DFT results

## Tl2MnFeS4 (C2)
r²SCAN results
average volume per atom: 24.9 Å3/atom